{"formula": "TiN(100) (clean surface)", "case": "reaction MoCl5 → MoCl4* + Cl* at a full inhibitor layer of benzaldehyde (bound by benzaldehyde → benzaldehyde*; 2.2 per nm²), less one molecule per cell,, 1.78 nm² of surface per supercell", "xc": "optB88-vdW//r2SCAN+rVV10", "remark": "not checked against measurements; an unconfirmed saddle; its electronic state is in doubt; other bonds change too; the inhibitors move aside, over an unknown barrier", "ETS relative to the separated reactants [eV]": -4.59, "barrier height measured from the adsorbed state [eV]": 0.66, "shift of the transition-state energy by the inhibitor, inhibited less uninhibited surface, each at its best site [eV]": 0.48}
{"formula": "bare Cu(111) slab", "case": "reaction Hf(NMe2)4 → C8H23HfN4* + H* (by C-H scission; Hf(NMe2)4 = tetrakis(dimethylamido)hafnium) at a full inhibitor layer of butanoic acid (bound by nPrCOOH → C4H7O2* + ½ H2; 6.1 per nm²), less one molecule per cell,, 10 Pa gas pressure, 1.48 nm² cell", "xc": "transition-state theory on rev-vdW-DF2//r2SCAN+rVV10", "remark": "not checked against measurements; a product has no bond to the surface, and might desorb; an unconfirmed saddle; the inhibitors move aside, over an unknown barrier; with estimated vibrations", "common logarithm of the rate coefficient for the reverse process (per second) at 250 °C": 1.7}
{"formula": "a-HfO2 with a surface OH coverage of 6.7 per nm²", "case": "reaction O-[C3H9Si]* + HfCp(OMe)3 → O-Hf(C5H5)(OMe)2* + [C3H9Si]OMe (HfCp(OMe)3 = (cyclopentadienyl)trimethoxohafnium) at a full inhibitor layer of (dimethylamino)trimethylsilane (bound by SiMe3(NMe2) + H* → SiC3H9* + C2H7N; 2.5 per nm²), 10 Pa gas pressure, 1.19 nm² cell", "xc": "transition-state theory on HSE06-D3(BJ)//r2SCAN+rVV10", "remark": "not checked against measurements; from a constrained structure, not a true saddle; one patch of a glass that a learned potential made; the separated products may be too high; with estimated vibrations", "base-10 logarithm of the per-site net rate in s⁻¹ at 150 °C, assuming no competing reactions": -13.4, "base-10 logarithm of the per-site net rate in s⁻¹ at 250 °C, assuming no competing reactions": -12.2, "base-10 logarithm of the per-site net rate in s⁻¹ at 350 °C, assuming no competing reactions": -11.4}
{"formula": "bare Mo(110)", "case": "reaction MoCl5 → MoCl4* + Cl* at a full inhibitor layer of benzoic acid (bound by PhCOOH → C7H5O2* + ½ H2; 2.0 per nm²), 1.54 nm² cell", "xc": "rev-vdW-DF2//r2SCAN+rVV10", "remark": "not checked against measurements", "reaction energy to the adsorbed products, relative to the separated reactants [eV]": -1.43}
{"formula": "bare W(110) slab", "case": "reaction [C6H5FN]* + MoCl5 → Cl* + [C6H5FN]MoCl4* at a full inhibitor layer of FC6H4NH2 (bound by FC6H4NH2 → C6H5NF* + ½ H2; 2.7 per nm²), 10 Pa gas pressure, 1.48 nm² cell", "xc": "transition-state theory on optB88-vdW//r2SCAN+rVV10", "remark": "not checked against measurements; each molecule is taken to wait as the bound ion; from a constrained structure, not a true saddle; with estimated vibrations", "common logarithm of the rate coefficient for the reverse process (per second) at 400 °C": 3.8}
{"formula": "methylated amorphous SiO2 (a model of SiOCH), with 2.8 Si-CH3 and 1.4 OH per nm²", "case": "reaction O-H* + Ir(MeCp)(chd) → O-Ir(chd)* + MeCpH (Ir(MeCp)(chd) = (1,3-cyclohexadiene)(methylcyclopentadienyl)iridium) at a full inhibitor layer of (dimethylamino)trimethylsilane (bound by SiMe3(NMe2) + H* → SiC3H9* + C2H7N; 0.7 per nm²), 1.45 nm² cell", "xc": "HSE06-D3(BJ)//r2SCAN+rVV10", "remark": "not checked against measurements; one patch of a glass that a learned potential made; the slab may have a lower form", "ETS relative to the separated reactants [eV]": 1.26, "barrier height measured from the adsorbed state [eV]": 2.04, "shift of the transition-state energy by the inhibitor, inhibited less uninhibited surface, each at its best site [eV]": 0.44, "reaction energy to the adsorbed products, relative to the separated reactants [eV]": 0.58, "reaction energy from the separated reactants to the separated products [eV]": 1.78}
{"formula": "bare Ru(0001) slab", "case": "reaction Cu(hfac)2 → C10HCuF12O4* + H* (by C-H scission; Cu(hfac)2 = bis(hexafluoroacetylacetonato)copper), 10 Pa gas pressure, 1.57 nm² cell", "xc": "transition-state theory on rev-vdW-DF2//r2SCAN+rVV10", "remark": "this method missed its lab check on sticking probabilities; assumes that the H is carried off; crowded by its periodic images; the adsorbed molecule has a nearly broken bond", "base-10 logarithm of the per-site net rate in s⁻¹ at 150 °C, assuming no competing reactions": -1.9, "base-10 logarithm of the per-site net rate in s⁻¹ at 250 °C, assuming no competing reactions": 1.0, "base-10 logarithm of the per-site net rate in s⁻¹ at 350 °C, assuming no competing reactions": 3.0, "base-10 logarithm of the per-site net rate in s⁻¹ at 450 °C, assuming no competing reactions": 3.8}
{"formula": "amorphous MoO3 surface bearing 4.1 OH groups per square nanometer, a model of the native oxide on Mo metal", "case": "reaction C4H12NSi* + H2O → C4H13NOSi + H* at a full inhibitor layer of bis(dimethylamino)dimethylsilane (bound by SiMe2(NMe2)2 + H* → SiC4H12N* + C2H7N; 2.0 per nm²), 10 Pa gas pressure, 1.46 nm² cell", "xc": "transition-state theory on optB88-vdW//r2SCAN+rVV10", "remark": "r2SCAN+rVV10 missed its lab check on layers' densities and losses; from a constrained structure, not a true saddle; one patch of a glass that a learned potential made; with estimated vibrations", "Arrhenius activation energy of the surface reaction starting from the adsorbed state at 250 °C [eV]": 0.73, "decadic logarithm of the rate coefficient in s⁻¹ for reaction out of the adsorbed state at 250 °C": 8.3, "log10 of the reactive sticking coefficient at 250 °C": -8.0}
{"formula": "distorted cubic TaN(100), bare", "case": "reaction Hf(NMe2)4 → C8H23HfN4* + H* (by C-H scission, on the surface's metal atoms; Hf(NMe2)4 = tetrakis(dimethylamido)hafnium) at a full inhibitor layer of ethanol (bound by EtOH → C2H5O* + ½ H2; 7.8 per nm²), 10 Pa gas pressure, 1.54 nm² cell", "xc": "transition-state theory on r2SCAN+rVV10", "remark": "not checked against measurements; from a constrained structure, not a true saddle; its electronic state is in doubt; the final products' energy is unknown; the ideal slab's distortion is peculiar to this cell; with estimated vibrations", "base-10 logarithm of the per-site net rate in s⁻¹ at 150 °C, assuming no competing reactions": -57.7, "base-10 logarithm of the per-site net rate in s⁻¹ at 250 °C, assuming no competing reactions": -48.3, "base-10 logarithm of the per-site net rate in s⁻¹ at 350 °C, assuming no competing reactions": -42.0}
{"formula": "bare Co(0001) slab", "case": "reaction RuCpEt(CO)2 → C9H9O2Ru* + H* (by C-H scission; RuCpEt(CO)2 = dicarbonyl(cyclopentadienyl)(ethyl)ruthenium), 10 Pa gas pressure, 0.84 nm² cell", "xc": "transition-state theory on rev-vdW-DF2//r2SCAN+rVV10", "remark": "this method missed its lab check on sticking probabilities; assumes that the H is carried off; with estimated vibrations", "base-10 logarithm of the per-site net rate in s⁻¹ at 150 °C, assuming no competing reactions": 4.2, "base-10 logarithm of the per-site net rate in s⁻¹ at 250 °C, assuming no competing reactions": 4.2, "base-10 logarithm of the per-site net rate in s⁻¹ at 350 °C, assuming no competing reactions": 4.1, "base-10 logarithm of the per-site net rate in s⁻¹ at 450 °C, assuming no competing reactions": 4.1}
{"formula": "bare NiSi(010), in the setting Pnma, whose b is the shortest axis", "case": "reaction Ru(EtCp)2 → Ru(EtCp)* + EtCp* (Ru(EtCp)2 = bis(ethylcyclopentadienyl)ruthenium) at a full inhibitor layer of aniline (bound by aniline → C6H6N* + H*; 2.7 per nm²), less one molecule per cell,, 1.13 nm² cell", "xc": "optB88-vdW//r2SCAN+rVV10", "remark": "not checked against measurements; the slab has a lower form", "reaction energy to the adsorbed products, relative to the separated reactants [eV]": -1.73}
{"formula": "amorphous Al2O3 with 7.2 F per nm²", "case": "reaction [C6H6N]H* + Hf(NMe2)4 → [C6H6N]Hf(NMe2)3* + HNMe2 (Hf(NMe2)4 = tetrakis(dimethylamido)hafnium) at a full inhibitor layer of aniline (bound by aniline → aniline*; 0.9 per nm²), 1.11 nm² cell, gas at 10 Pa", "xc": "transition-state theory on HSE06-D3(BJ)//r2SCAN+rVV10", "remark": "not checked against measurements; one patch of a glass that a learned potential made; the slab has a lower form; with estimated vibrations", "−kB d ln k_des/d(1/T) of the gaseous product at 250 °C [eV]": 0.86, "log10 of the desorption rate constant of the gaseous product in s⁻¹ at 250 °C": 8.0}